Simulation summary

potassium tetrabromomercurate (K₂HgBr₄) [Pbam, #55] | r2SCAN+rVV10 | electron band mass: 0.51 mₑ